Calculated properties

rhombohedral AsB3InN3 [R3m] was studied in r2SCAN+rVV10, where its DOS near EF (about ±0.2 eV) equals 0.079 states/eV per atom.

triclinic AsCdP3Pb2Zn [P1] was studied in MACE-MPA-0 (machine-learned potential), where its compression modulus equals 53 GPa.

MgHgZn2Se4 [P-4m2] (-4.5% biaxial strain in the (001) plane) was studied in WC, where its energy relative to the unstrained structure equals 16.52 meV/atom and its average in-plane stress (tensile positive) equals -2.480 GPa.

monoclinic La2Na2S3Se [Cm] was studied in r2SCAN+D3(BJ)-ATM (remark: doubtful: it includes the strain energy of another functional's geometry), where its energy of mixing ΔE_mix (reference states: NaLaSe2 and NaLaS2, both in space group R-3m) equals 3.237 meV/atom.